crystal; space group; case; method; remark; E_vac − E_F [eV]
tetragonal CaMn4Ge6(001) surface; I-42m; 8.7 Å film; HSEsol; doubtful; 5.07